Relaxed structures from a DFT study of Li on Ga's site next to S on O's site in Ga2O3 (C2/m)

They can include metastable forms and reference structures, such as a clean host or a free molecule. Learned potentials proposed many of the starting structures, and made any amorphous part.

A periodic cell (Ga67LiO101S, charge +2), relaxed in HSE06:
170
Lattice="-3.3664 -4.563 -11.2802 -1.3865 -12.168 5.6401 -10.8923 6.084 -5.6401" pbc="T T T"
Ga -13.55 1.519 -15.261
O -13.12 -4.557 -13.476
O -13.168 -1.533 -13.487
O -13.109 1.499 -13.489
Ga -10.196 -3.013 -12.905
Ga -10.178 0.027 -12.929
O -9.213 -4.537 -12.614
O -9.198 -1.497 -12.625
Ga -13.469 -6.067 -12.317
Ga -13.454 -3.049 -12.315
Ga -13.437 -0.009 -12.329
O -5.39 -4.569 -11.685
O -11.543 -0.017 -11.654
O -11.559 -6.062 -11.632
O -11.556 -3.04 -11.626
O -7.426 -6.092 -11.011
O -13.623 -7.595 -10.921
O -13.637 -4.545 -10.923
O -7.454 -3.069 -10.905
Ga -5.515 -6.072 -10.369
Ga -11.72 1.496 -10.26
Ga -11.704 -10.633 -10.228
Ga -11.754 -7.594 -10.217
Ga -11.725 -4.562 -10.232
Ga -5.57 -3.083 -10.23
Ga -11.718 -1.543 -10.223
O -3.626 -6.086 -9.955
O -9.761 -10.617 -9.861
O -9.816 -7.606 -9.944
O -9.792 -1.575 -9.876
O -9.806 1.464 -9.91
Ga -8.793 -9.097 -9.793
Ga -8.8 -6.112 -9.806
O -9.777 -4.598 -9.842
Ga -8.773 -3.077 -9.575
Ga -8.83 -0.053 -9.571
O -5.805 -7.62 -9.309
O -12.023 -12.142 -9.062
O -12.086 -9.135 -9.096
O -12.096 -6.064 -9.097
O -5.908 -4.617 -9.107
O -12.047 -3.061 -9.064
O -12.041 -0.019 -9.088
O -11.979 3.041 -9.13
O -5.918 -1.593 -9.041
O -8.099 -8.91 -8.014
O -8.103 -6.305 -8.021
O -8.342 -12.128 -7.79
O -8.339 -3.089 -7.785
O -8.331 -0.008 -7.815
Ga -5.294 -7.617 -7.584
Ga -11.534 3.036 -7.363
Ga -5.506 -10.654 -7.33
Ga -11.607 -9.103 -7.331
Ga -11.604 -6.101 -7.333
Ga -5.493 -4.587 -7.322
Ga -11.573 -3.059 -7.297
Ga -5.449 -1.564 -7.27
Ga -11.555 -0.013 -7.325
S -7.683 -7.604 -7.233
O -10.647 -7.602 -7.126
O -10.563 4.564 -7.06
O -4.5 -12.155 -7.018
O -10.56 -10.607 -7.023
O -4.505 -9.134 -7.017
O -4.492 -6.105 -7.016
O -10.568 -4.595 -7.02
O -4.478 -3.094 -7.003
O -10.582 -1.538 -7.003
O -10.567 1.51 -7.034
Ga -8.679 -13.712 -6.673
Ga -2.551 -3.061 -6.703
Ga -8.675 -1.507 -6.666
Ga -8.67 1.515 -6.644
Ga -8.743 -10.741 -6.482
Ga -8.747 -4.475 -6.485
O -6.798 -13.699 -5.988
O -6.837 -10.592 -6.001
O -12.939 -9.154 -6.023
O -12.94 -6.074 -6.022
O -6.838 -4.636 -6.008
O -6.796 -1.528 -5.978
O -6.783 1.524 -5.951
Li -9.484 -7.609 -5.785
O -2.741 -7.613 -5.276
O -2.724 -4.593 -5.296
O -2.696 -1.538 -5.303
O -8.836 0.011 -5.256
O -8.819 3.054 -5.262
O -8.846 -12.23 -5.211
O -8.853 -2.987 -5.21
O -8.843 -9.29 -5.137
O -8.854 -5.924 -5.141
Ga -13.069 -7.614 -4.651
Ga -6.957 0.051 -4.551
Ga -6.932 3.067 -4.562
Ga -6.953 -12.271 -4.539
Ga -6.953 -2.938 -4.544
Ga -7.044 -9.304 -4.406
O -11.078 -7.613 -4.359
Ga -7.052 -5.916 -4.418
O -5.047 -15.225 -4.278
O -5.06 -12.183 -4.276
O -5.131 -9.135 -4.318
O -5.138 -6.091 -4.333
O -11.213 -4.52 -4.271
O -5.055 -3.023 -4.294
O -11.205 -1.5 -4.271
O -5.043 0.026 -4.263
O -11.16 1.515 -4.309
Ga -4.101 -4.575 -4.052
Ga -4.068 -13.702 -3.982
Ga -4.092 -10.645 -3.998
Ga -4.128 -7.611 -4.026
Ga -4.048 -1.5 -4.033
Ga -10.191 0.001 -3.972
Ga -10.178 3.037 -4.003
Ga -10.24 -9.199 -3.886
Ga -10.253 -6.022 -3.89
Ga -10.231 -3.008 -3.935
O -7.284 -7.606 -3.516
O -7.3 -4.425 -3.354
O -7.302 -1.454 -3.402
O -7.29 1.564 -3.396
O -7.299 -10.787 -3.334
O -3.659 -7.617 -2.252
O -3.628 -4.586 -2.29
O -3.58 -1.497 -2.269
O -3.6 -13.708 -2.217
O -3.643 -10.647 -2.224
O -9.702 -9.13 -2.158
O -9.709 -6.067 -2.166
O -9.749 -3.025 -2.179
O -3.578 1.532 -2.209
Ga -6.85 -7.603 -1.674
Ga -6.81 -10.698 -1.566
Ga -6.823 -4.507 -1.59
Ga -6.844 -1.484 -1.636
O -5.874 -9.13 -1.406
O -5.877 -6.071 -1.406
O -11.988 -4.558 -1.388
O -5.826 -2.993 -1.355
O -5.836 -12.222 -1.334
Ga -3.888 -3.039 -1.166
Ga -3.923 -12.183 -1.065
Ga -3.946 -9.127 -1.064
Ga -3.94 -6.094 -1.113
Ga -3.926 0.002 -1.089
Ga -10.061 -7.595 -1.005
Ga -10.082 -4.545 -1.016
O -2.021 -3.054 -0.502
O -2.049 -9.125 -0.385
O -8.162 -7.585 -0.355
O -2.039 -6.096 -0.422
O -8.18 -4.543 -0.335
O -4.105 -10.642 0.349
O -4.103 -7.594 0.342
O -4.077 -4.563 0.252
O -10.229 -6.08 0.365
Ga -2.156 -4.604 0.903
Ga -2.229 -10.639 1.028
Ga -2.221 -7.609 1.032
O -6.403 -9.092 1.386
Ga -5.432 -10.626 1.659
Ga -5.4 -7.583 1.697
O -2.487 -12.188 2.169
O -2.576 -9.12 2.199
O -2.562 -6.064 2.161
Ga -2.06 -12.172 3.948
Ga -2.098 -9.127 3.973

A periodic cell (Ga67LiO101S), relaxed in HSE06:
170
Lattice="-3.3664 -4.563 -11.2802 -1.3865 -12.168 5.6401 -10.8923 6.084 -5.6401" pbc="T T T"
Ga -13.555 1.529 -15.247
O -13.106 -4.564 -13.495
O -13.108 -1.512 -13.504
O -13.117 1.528 -13.474
Ga -10.189 -3.031 -12.984
Ga -10.189 0.017 -12.944
O -9.219 -4.558 -12.679
O -9.213 -1.515 -12.66
Ga -13.471 -3.023 -12.362
Ga -13.445 -6.073 -12.321
Ga -13.441 0.006 -12.332
O -11.553 -3.012 -11.711
O -11.543 0.015 -11.656
O -11.541 -6.081 -11.641
O -5.412 -4.56 -11.61
O -13.634 -4.531 -10.959
O -13.615 -1.491 -10.95
O -7.465 -6.076 -10.912
O -7.454 -3.031 -10.91
O -13.539 -7.535 -10.832
Ga -11.696 -4.428 -10.371
Ga -11.61 -7.667 -10.262
Ga -11.709 -1.432 -10.27
Ga -11.708 -10.662 -10.203
Ga -5.578 -6.08 -10.227
Ga -5.567 -3.037 -10.225
Ga -11.698 1.57 -10.244
O -9.778 -4.532 -9.992
O -9.737 -7.619 -9.922
O -3.658 -6.072 -9.908
O -9.791 -1.5 -9.929
O -9.784 1.542 -9.919
Ga -8.767 -9.152 -9.611
Ga -8.823 -6.056 -9.622
Ga -8.814 -3.022 -9.643
Ga -8.803 0.019 -9.634
O -12.106 -2.918 -9.175
O -12.068 -12.176 -9.071
O -12.017 -9.13 -9.074
O -5.91 -7.607 -9.086
O -5.91 -4.555 -9.062
O -5.904 -1.522 -9.062
O -12.038 0.048 -9.082
O -12.023 3.064 -9.058
S -12.068 -5.8 -8.589
O -8.245 -9.173 -7.861
O -8.317 -6.069 -7.86
O -8.334 -12.183 -7.846
O -8.448 -3.106 -7.84
O -8.389 -0.04 -7.848
O -11.084 -4.907 -7.527
Ga -11.742 -3.122 -7.405
Ga -5.44 -13.697 -7.296
Ga -5.46 -10.658 -7.309
Ga -11.551 -9.063 -7.283
Ga -5.47 -7.606 -7.308
Ga -5.388 -4.561 -7.312
Ga -5.439 -1.517 -7.284
Ga -11.581 -0.052 -7.31
Ga -11.574 3.023 -7.286
O -4.459 -12.173 -7.01
O -10.586 -10.643 -7.027
O -4.484 -9.125 -7.033
O -10.486 -7.675 -6.968
O -4.459 -6.1 -7.017
O -4.451 -3.034 -6.999
O -10.66 -1.638 -7.041
O -10.603 1.485 -7.007
O -10.587 4.55 -6.981
Ga -8.682 -13.691 -6.682
Ga -8.681 -10.658 -6.684
Ga -8.678 -7.649 -6.729
Ga -8.509 -4.607 -6.681
Ga -2.535 -3.029 -6.655
Ga -8.743 -1.558 -6.688
Ga -8.69 1.505 -6.713
Li -11.306 -6.253 -6.255
O -6.785 -13.699 -6.002
O -6.782 -10.667 -5.996
O -12.928 -9.125 -5.998
O -6.811 -7.587 -6.008
O -6.725 -4.563 -5.998
O -6.823 -1.553 -6.018
O -6.814 1.503 -6.021
O -13.064 -6.094 -5.818
O -8.837 -12.176 -5.276
O -8.813 -9.162 -5.256
O -8.853 -6.022 -5.301
O -2.709 -4.563 -5.27
O -8.87 -3.1 -5.309
O -8.872 -0.034 -5.296
O -8.855 3.036 -5.286
O -2.757 -1.576 -5.237
Ga -6.946 -12.171 -4.591
Ga -6.962 -9.14 -4.581
Ga -6.936 -6.099 -4.59
Ga -6.958 -3.042 -4.59
Ga -6.984 -0.013 -4.619
Ga -6.975 3.037 -4.6
Ga -13.157 -7.556 -4.541
O -11.154 -4.596 -4.396
O -5.033 -15.203 -4.272
O -5.032 -12.164 -4.271
O -5.05 -9.106 -4.284
O -11.166 -7.546 -4.272
O -5.038 -6.084 -4.262
O -11.171 -1.534 -4.284
O -5.083 -0.011 -4.253
O -11.179 1.52 -4.276
O -5.067 -3.054 -4.244
Ga -4.056 -13.683 -3.952
Ga -4.062 -10.628 -3.98
Ga -10.196 -9.093 -4.007
Ga -4.038 -7.602 -3.984
Ga -4.049 -4.56 -3.98
Ga -10.211 -3.064 -3.988
Ga -4.087 -1.527 -3.962
Ga -10.201 -0.006 -3.985
Ga -10.202 3.048 -3.993
Ga -10.132 -6.063 -3.924
O -7.321 1.512 -3.462
O -7.277 -10.661 -3.421
O -7.324 -7.597 -3.439
O -7.312 -4.571 -3.444
O -7.332 -1.532 -3.444
O -3.627 -13.689 -2.181
O -3.712 -10.603 -2.182
O -9.751 -9.127 -2.219
O -3.607 -7.604 -2.202
O -9.705 -6.077 -2.168
O -3.601 -4.558 -2.204
O -9.763 -3.054 -2.199
O -3.612 -1.522 -2.192
O -3.618 1.518 -2.194
Ga -6.864 -7.589 -1.661
Ga -6.823 -4.559 -1.677
Ga -6.838 -1.516 -1.676
Ga -6.818 -10.656 -1.647
O -5.893 -9.102 -1.352
O -5.854 -6.081 -1.377
O -5.852 -3.035 -1.376
O -5.842 -12.174 -1.331
O -11.957 -4.559 -1.343
Ga -3.929 -6.084 -1.053
Ga -3.89 -12.158 -1.03
Ga -3.987 -9.113 -1.008
Ga -10.072 -7.621 -1.035
Ga -10.057 -4.56 -1.015
Ga -3.931 -3.041 -1.041
Ga -3.936 -0.002 -1.04
O -2.07 -9.139 -0.374
O -8.197 -7.599 -0.354
O -2.035 -6.101 -0.375
O -8.166 -4.549 -0.369
O -2.037 -3.043 -0.363
O -4.158 -10.594 0.398
O -4.103 -7.602 0.371
O -10.227 -6.063 0.38
O -4.081 -4.574 0.352
Ga -2.194 -7.626 1.025
Ga -2.196 -4.573 1.039
Ga -2.262 -10.691 1.068
O -6.463 -9.123 1.388
O -6.423 -6.089 1.368
Ga -5.486 -10.653 1.677
Ga -5.447 -7.617 1.666
O -2.498 -9.143 2.203
O -2.519 -6.103 2.188
O -2.583 -12.154 2.319
Ga -2.065 -12.171 4.051

A periodic cell (Ga67LiO101S, charge -2), relaxed in HSE06:
170
Lattice="-3.3664 -4.563 -11.2802 -1.3865 -12.168 5.6401 -10.8923 6.084 -5.6401" pbc="T T T"
Ga -13.566 1.524 -15.254
O -13.1 -4.556 -13.534
O -13.119 -1.522 -13.495
O -13.135 1.5 -13.474
Ga -10.195 -3.027 -12.946
Ga -10.196 0.021 -12.934
O -9.215 -4.549 -12.646
O -9.211 -1.508 -12.645
Ga -13.424 -6.088 -12.371
Ga -13.468 -3.042 -12.358
Ga -13.464 -0.008 -12.321
O -11.557 -6.078 -11.707
O -11.546 -3.02 -11.662
O -5.419 -4.57 -11.615
O -11.551 0.003 -11.648
O -13.642 -7.681 -11.024
O -13.647 -4.486 -11.031
O -7.483 -6.083 -10.897
O -7.45 -3.029 -10.903
O -13.614 -1.496 -10.928
Ga -11.71 -7.678 -10.266
Ga -11.708 -4.485 -10.277
Ga -11.703 1.55 -10.252
Ga -11.72 -10.677 -10.218
Ga -5.589 -6.082 -10.227
Ga -5.546 -3.033 -10.22
Ga -11.711 -1.481 -10.235
O -9.787 -7.625 -9.918
O -3.668 -6.083 -9.906
O -9.785 -4.543 -9.923
O -9.785 -1.508 -9.917
O -9.788 1.525 -9.91
Ga -8.798 -9.138 -9.6
Ga -8.844 -6.084 -9.585
Ga -8.796 -3.029 -9.608
Ga -8.794 0.009 -9.624
O -12.059 -12.192 -9.064
O -12.055 -9.193 -9.071
O -5.914 -7.612 -9.093
O -5.903 -4.558 -9.074
O -12.052 -2.967 -9.087
O -5.872 -1.511 -9.069
O -12.046 0.034 -9.084
O -12.052 3.046 -9.075
S -12.446 -6.078 -8.886
O -8.272 -3.015 -7.858
O -8.338 0.009 -7.851
O -8.337 -12.172 -7.835
O -8.273 -9.158 -7.849
O -8.275 -6.088 -7.849
Ga -5.452 -10.659 -7.315
Ga -11.557 -9.056 -7.292
Ga -5.492 -7.609 -7.31
Ga -5.486 -4.575 -7.294
Ga -11.556 -3.11 -7.307
Ga -5.418 -1.52 -7.29
Ga -11.58 -0.017 -7.312
Ga -11.594 3.031 -7.307
O -4.489 -9.119 -7.058
O -4.453 -12.176 -7.048
O -10.591 -10.64 -7.013
O -4.494 -6.096 -7.014
O -4.497 -3.072 -6.981
O -10.59 -1.525 -7.033
O -10.599 1.515 -7.016
O -10.609 4.547 -6.983
O -10.511 -7.663 -6.929
O -10.513 -4.506 -6.944
Li -11.427 -6.084 -6.848
Ga -8.679 -13.684 -6.667
Ga -8.683 -10.644 -6.672
Ga -8.699 -7.614 -6.695
Ga -8.702 -4.558 -6.708
Ga -2.573 -3.064 -6.654
Ga -8.681 -1.523 -6.697
Ga -8.68 1.522 -6.695
O -6.779 -13.694 -6.004
O -6.774 -10.671 -6
O -12.942 -9.144 -6.008
O -6.806 -7.619 -5.994
O -6.816 -4.564 -5.992
O -6.78 -1.499 -6.007
O -6.784 1.527 -6.004
O -13.031 -6.089 -5.854
O -8.828 -12.176 -5.267
O -2.726 -4.579 -5.269
O -8.82 -2.994 -5.263
O -8.843 0.014 -5.294
O -8.85 3.034 -5.274
O -8.809 -9.181 -5.236
O -8.832 -6.091 -5.243
O -2.753 -1.585 -5.244
Ga -6.913 -12.168 -4.591
Ga -6.935 -9.142 -4.579
Ga -13.129 -7.571 -4.593
Ga -6.977 -6.087 -4.588
Ga -6.967 -3.038 -4.595
Ga -6.949 0.002 -4.61
Ga -6.958 3.034 -4.592
O -5.021 -15.198 -4.268
O -5.003 -12.173 -4.288
O -5.02 -9.145 -4.279
O -5.057 -6.087 -4.269
O -11.181 -1.525 -4.301
O -11.185 1.522 -4.293
O -11.201 -7.606 -4.213
O -11.203 -4.577 -4.232
O -5.064 -3.048 -4.245
O -5.047 0.006 -4.238
Ga -3.982 -13.675 -3.978
Ga -3.983 -10.669 -3.981
Ga -10.19 -9.116 -3.991
Ga -4.063 -7.611 -3.985
Ga -10.199 -6.089 -3.988
Ga -4.069 -4.566 -3.977
Ga -10.203 -3.056 -4.023
Ga -4.071 -1.525 -3.959
Ga -10.197 -0.004 -4.016
Ga -10.205 3.044 -3.99
O -7.252 -10.663 -3.416
O -7.281 -7.613 -3.425
O -7.296 -4.56 -3.427
O -7.278 -1.507 -3.447
O -7.294 1.519 -3.437
O -9.73 -3.052 -2.252
O -3.713 -13.741 -2.166
O -3.718 -10.602 -2.168
O -9.736 -9.123 -2.204
O -3.624 -7.588 -2.206
O -9.733 -6.093 -2.203
O -3.613 -4.554 -2.203
O -3.621 -1.518 -2.181
O -3.608 1.525 -2.179
Ga -6.836 -4.552 -1.659
Ga -6.832 -1.507 -1.677
Ga -6.791 -10.65 -1.642
Ga -6.848 -7.592 -1.65
O -5.856 -6.073 -1.363
O -12.002 -4.586 -1.379
O -5.853 -3.033 -1.368
O -5.829 -12.172 -1.323
O -5.871 -9.098 -1.332
Ga -10.09 -4.567 -1.077
Ga -3.875 -12.172 -1.042
Ga -3.946 -9.108 -1.019
Ga -10.083 -7.606 -1.041
Ga -3.937 -6.078 -1.049
Ga -3.945 -3.037 -1.03
Ga -3.941 0.004 -1.021
O -2.047 -9.111 -0.38
O -8.189 -7.605 -0.352
O -2.042 -6.078 -0.382
O -8.179 -4.578 -0.368
O -2.05 -3.043 -0.37
O -4.133 -10.589 0.396
O -4.1 -7.588 0.369
O -10.243 -6.112 0.367
O -4.099 -4.568 0.363
Ga -2.236 -10.693 1.049
Ga -2.196 -7.632 1.022
Ga -2.206 -4.574 1.035
O -6.441 -9.119 1.402
O -6.426 -6.093 1.376
Ga -5.446 -10.641 1.685
Ga -5.435 -7.608 1.673
O -2.54 -9.135 2.198
O -2.529 -6.101 2.184
O -2.619 -12.18 2.28
Ga -2.099 -12.188 4.01
Ga -2.074 -9.139 3.969

A periodic cell (Ga67LiO101S, charge +2), relaxed in DD-r2SCAN (26.5% exact exchange):
170
Lattice="-3.3153 -4.5262 -11.2031 -1.3831 -12.0698 5.6015 -10.7797 6.0349 -5.6015" pbc="T T T"
Ga -13.396 1.505 -15.158
O -12.968 -4.523 -13.388
O -13.019 -1.522 -13.398
O -12.959 1.487 -13.398
Ga -10.087 -2.99 -12.821
Ga -10.072 0.024 -12.844
O -9.108 -4.503 -12.534
O -9.093 -1.486 -12.546
Ga -13.322 -6.021 -12.235
Ga -13.306 -3.028 -12.233
Ga -13.291 -0.01 -12.245
O -11.432 -6.016 -11.551
O -5.323 -4.533 -11.601
O -11.418 -0.02 -11.573
O -11.429 -3.018 -11.546
O -13.483 -7.536 -10.852
O -7.347 -6.044 -10.933
O -13.495 -4.51 -10.855
O -7.373 -3.045 -10.838
Ga -5.455 -6.025 -10.295
Ga -11.584 -10.551 -10.16
Ga -11.604 -4.526 -10.165
Ga -5.506 -3.059 -10.164
Ga -11.597 -1.531 -10.156
Ga -11.601 1.483 -10.19
Ga -11.631 -7.535 -10.149
O -9.713 -7.547 -9.871
O -3.583 -6.039 -9.885
O -9.662 -10.535 -9.793
O -9.677 -4.56 -9.776
O -9.691 -1.563 -9.81
O -9.707 1.449 -9.842
Ga -8.697 -9.027 -9.717
Ga -8.704 -6.062 -9.731
Ga -8.675 -3.051 -9.514
Ga -8.729 -0.053 -9.511
O -5.753 -7.56 -9.238
O -11.865 3.016 -9.066
O -11.91 -12.048 -9.003
O -11.971 -9.063 -9.035
O -11.98 -6.016 -9.037
O -5.85 -4.581 -9.044
O -11.933 -3.036 -9.005
O -5.86 -1.58 -8.983
O -11.927 -0.02 -9.026
O -8.022 -6.251 -7.952
O -8.018 -8.844 -7.945
O -8.237 -0.01 -7.767
O -8.246 -12.029 -7.743
O -8.244 -3.067 -7.738
Ga -5.233 -7.557 -7.529
Ga -5.449 -10.572 -7.281
Ga -11.495 -9.033 -7.283
Ga -11.492 -6.052 -7.286
Ga -5.436 -4.548 -7.272
Ga -11.463 -3.035 -7.25
Ga -11.444 -0.015 -7.276
Ga -11.423 3.01 -7.311
S -7.601 -7.543 -7.165
Ga -5.394 -1.55 -7.226
O -10.535 -7.543 -7.084
O -4.446 -12.061 -6.975
O -10.455 -10.524 -6.981
O -4.45 -9.066 -6.973
O -4.438 -6.053 -6.971
O -10.462 -4.558 -6.979
O -4.425 -3.066 -6.959
O -10.474 -1.528 -6.961
O -10.459 1.496 -6.989
O -10.455 4.526 -7.015
Ga -2.518 -3.036 -6.658
Ga -8.589 -13.601 -6.631
Ga -8.586 -1.498 -6.623
Ga -8.579 1.501 -6.603
Ga -8.652 -10.648 -6.451
Ga -8.656 -4.446 -6.453
O -6.764 -10.51 -5.959
O -12.808 -9.081 -5.978
O -12.809 -6.026 -5.979
O -6.764 -4.597 -5.964
O -6.725 -13.59 -5.948
O -6.724 -1.515 -5.938
O -6.712 1.51 -5.911
Li -9.4 -7.548 -5.736
O -2.696 -4.556 -5.263
O -2.668 -1.526 -5.27
O -8.761 -12.131 -5.186
O -2.712 -7.553 -5.246
O -8.767 -2.965 -5.185
O -8.752 0.009 -5.227
O -8.735 3.027 -5.234
O -8.76 -9.22 -5.106
O -8.771 -5.872 -5.109
Ga -12.946 -7.553 -4.62
Ga -6.887 -12.171 -4.514
Ga -6.887 -2.919 -4.519
Ga -6.891 0.047 -4.525
Ga -6.866 3.039 -4.535
Ga -6.978 -9.229 -4.379
Ga -6.986 -5.872 -4.39
O -5.082 -9.061 -4.29
O -10.976 -7.552 -4.328
O -5.088 -6.045 -4.303
O -5.006 -3.001 -4.263
O -11.056 1.502 -4.278
O -4.999 -15.103 -4.248
O -5.011 -12.085 -4.247
O -11.109 -4.482 -4.241
O -11.099 -1.489 -4.242
O -4.995 0.022 -4.233
Ga -4.022 -13.592 -3.957
Ga -4.046 -10.56 -3.974
Ga -4.08 -7.551 -4
Ga -4.057 -4.54 -4.023
Ga -4.003 -1.492 -4.004
Ga -10.074 3.011 -3.977
Ga -10.142 -9.127 -3.862
Ga -10.155 -5.973 -3.866
Ga -10.125 -2.984 -3.914
Ga -10.088 0 -3.947
O -7.222 -7.546 -3.494
O -7.24 -1.447 -3.382
O -7.23 1.548 -3.377
O -7.235 -10.702 -3.314
O -7.235 -4.391 -3.333
O -3.59 -4.55 -2.272
O -3.541 -1.487 -2.252
O -3.558 -13.598 -2.204
O -3.602 -10.561 -2.212
O -3.617 -7.556 -2.24
O -9.609 -6.021 -2.155
O -9.649 -3.003 -2.169
O -3.538 1.519 -2.196
O -9.603 -9.057 -2.148
Ga -6.794 -7.543 -1.667
Ga -6.752 -10.613 -1.559
Ga -6.765 -4.472 -1.581
Ga -6.788 -1.474 -1.629
O -5.819 -9.057 -1.402
O -5.823 -6.024 -1.401
O -11.874 -4.524 -1.384
O -5.781 -12.124 -1.33
O -5.773 -2.97 -1.348
Ga -3.856 -3.015 -1.153
Ga -3.887 -12.085 -1.06
Ga -3.911 -9.054 -1.06
Ga -3.906 -6.047 -1.104
Ga -3.892 0.001 -1.082
Ga -9.967 -7.536 -1.001
Ga -9.987 -4.511 -1.011
O -2.006 -3.031 -0.49
O -2.034 -9.051 -0.382
O -8.087 -7.526 -0.351
O -2.024 -6.048 -0.416
O -8.105 -4.509 -0.331
O -4.076 -10.558 0.339
O -4.075 -7.534 0.333
O -4.049 -4.528 0.253
O -10.141 -6.034 0.356
Ga -2.147 -4.567 0.899
Ga -2.217 -10.553 1.018
Ga -2.209 -7.548 1.021
O -6.353 -9.022 1.376
Ga -5.385 -10.544 1.646
Ga -5.353 -7.525 1.682
O -2.556 -6.015 2.147
O -2.482 -12.089 2.153
O -2.57 -9.046 2.181
Ga -2.06 -12.075 3.92
Ga -2.095 -9.057 3.942

A periodic cell (Ga67LiO101S), relaxed in DD-r2SCAN (26.5% exact exchange):
170
Lattice="-3.3153 -4.5262 -11.2031 -1.3831 -12.0698 5.6015 -10.7797 6.0349 -5.6015" pbc="T T T"
Ga -13.394 1.52 -15.142
O -12.947 -4.523 -13.398
O -12.951 -1.495 -13.41
O -12.959 1.521 -13.383
Ga -10.074 -3.001 -12.894
Ga -10.075 0.023 -12.855
O -9.106 -4.517 -12.596
O -9.1 -1.497 -12.576
Ga -13.315 -2.993 -12.273
Ga -13.291 -6.02 -12.232
Ga -13.29 0.012 -12.247
O -11.405 -6.029 -11.552
O -11.418 -2.982 -11.623
O -11.41 0.021 -11.572
O -5.336 -4.519 -11.529
O -13.48 -4.493 -10.878
O -13.467 -1.476 -10.876
O -13.39 -7.471 -10.759
O -7.374 -6.025 -10.843
O -7.364 -3.002 -10.841
Ga -11.563 -4.389 -10.291
Ga -11.478 -7.603 -10.194
Ga -5.506 -6.028 -10.158
Ga -5.497 -3.009 -10.156
Ga -11.579 -1.419 -10.198
Ga -11.57 1.56 -10.174
Ga -11.578 -10.573 -10.135
O -9.623 -7.558 -9.857
O -9.663 -4.49 -9.926
O -9.681 -1.482 -9.859
O -3.606 -6.019 -9.838
O -9.675 1.535 -9.848
Ga -8.714 -6.005 -9.558
Ga -8.706 -2.991 -9.577
Ga -8.697 0.025 -9.567
Ga -8.659 -9.077 -9.544
O -11.973 -2.893 -9.104
O -11.943 -12.075 -9.008
O -11.893 -9.053 -9.014
O -5.843 -7.542 -9.023
O -5.845 -4.515 -9.001
O -5.839 -1.506 -9
O -11.914 0.05 -9.019
O -11.899 3.043 -8.997
S -11.912 -5.756 -8.511
O -8.232 -12.079 -7.792
O -8.141 -9.096 -7.807
O -8.213 -6.019 -7.81
O -8.346 -3.076 -7.789
O -8.286 -0.034 -7.795
O -10.924 -4.856 -7.457
Ga -5.398 -10.568 -7.258
Ga -5.406 -7.542 -7.258
Ga -5.336 -4.522 -7.26
Ga -11.609 -3.094 -7.346
Ga -11.461 -0.046 -7.259
Ga -5.379 -13.581 -7.246
Ga -11.438 -8.982 -7.235
Ga -5.378 -1.501 -7.234
Ga -11.455 3.004 -7.238
O -4.399 -12.071 -6.961
O -10.471 -10.55 -6.982
O -4.423 -9.049 -6.985
O -4.402 -6.046 -6.971
O -4.397 -3.009 -6.953
O -10.541 -1.617 -6.991
O -10.487 1.478 -6.961
O -10.368 -7.613 -6.922
O -10.471 4.519 -6.937
Ga -8.574 -7.584 -6.684
Ga -8.593 1.498 -6.666
Ga -8.585 -13.576 -6.636
Ga -8.585 -10.567 -6.636
Ga -8.437 -4.569 -6.64
Ga -2.499 -3 -6.61
Ga -8.644 -1.54 -6.643
Li -11.167 -6.198 -6.19
O -6.706 -13.584 -5.957
O -12.793 -9.045 -5.953
O -6.731 -7.521 -5.963
O -6.659 -4.524 -5.955
O -6.746 -1.538 -5.974
O -6.734 1.495 -5.974
O -6.703 -10.576 -5.95
O -12.922 -6.039 -5.781
O -8.767 -5.971 -5.27
O -8.783 -3.073 -5.278
O -8.779 -0.029 -5.262
O -8.762 3.015 -5.253
O -8.745 -12.073 -5.243
O -8.72 -9.085 -5.223
O -2.675 -4.522 -5.237
O -2.722 -1.558 -5.206
Ga -6.872 -12.069 -4.56
Ga -6.864 -6.044 -4.564
Ga -6.888 -3.016 -4.563
Ga -6.911 -0.01 -4.585
Ga -6.9 3.015 -4.569
Ga -6.888 -9.062 -4.549
Ga -13.02 -7.492 -4.515
O -11.041 -4.555 -4.351
O -4.996 -9.027 -4.253
O -4.98 -15.078 -4.242
O -4.978 -12.062 -4.241
O -11.053 -7.48 -4.24
O -4.985 -6.031 -4.23
O -5.014 -3.025 -4.214
O -11.057 -1.517 -4.248
O -5.029 -0.008 -4.221
O -11.065 1.511 -4.242
Ga -4.013 -10.537 -3.953
Ga -10.087 -9.015 -3.98
Ga -3.986 -7.535 -3.954
Ga -3.999 -4.519 -3.952
Ga -10.1 -3.033 -3.956
Ga -10.089 -0.002 -3.954
Ga -10.091 3.028 -3.964
Ga -4.007 -13.57 -3.927
Ga -10.02 -6.011 -3.892
Ga -4.035 -1.512 -3.936
O -7.207 -10.571 -3.395
O -7.257 -7.529 -3.416
O -7.246 -4.531 -3.421
O -7.266 -1.518 -3.42
O -7.254 1.503 -3.436
O -3.584 -13.576 -2.168
O -3.667 -10.512 -2.169
O -9.645 -9.048 -2.204
O -3.558 -7.539 -2.186
O -3.553 -4.517 -2.19
O -9.654 -3.024 -2.181
O -3.564 -1.506 -2.179
O -3.57 1.51 -2.18
O -9.598 -6.024 -2.149
Ga -6.8 -7.522 -1.652
Ga -6.759 -4.519 -1.667
Ga -6.774 -1.499 -1.665
Ga -6.751 -10.565 -1.634
O -5.791 -6.028 -1.37
O -5.791 -3.007 -1.371
O -5.78 -12.072 -1.323
O -5.831 -9.022 -1.345
O -11.838 -4.517 -1.335
Ga -3.847 -12.056 -1.025
Ga -3.943 -9.035 -1.001
Ga -9.971 -7.555 -1.025
Ga -3.886 -6.03 -1.044
Ga -9.956 -4.518 -1.004
Ga -3.888 -3.012 -1.034
Ga -3.892 0.002 -1.034
O -2.041 -9.063 -0.367
O -2.009 -6.047 -0.367
O -8.083 -4.511 -0.363
O -2.012 -3.014 -0.357
O -8.113 -7.535 -0.347
O -4.042 -4.534 0.346
O -4.118 -10.504 0.391
O -4.063 -7.537 0.365
O -10.131 -6.011 0.375
Ga -2.173 -7.559 1.02
Ga -2.175 -4.532 1.031
Ga -2.238 -10.599 1.059
O -6.404 -9.047 1.382
O -6.363 -6.038 1.361
Ga -5.429 -10.565 1.666
Ga -5.39 -7.554 1.655
O -2.484 -9.064 2.189
O -2.504 -6.049 2.175
O -2.567 -12.052 2.299
Ga -2.055 -12.068 4.02
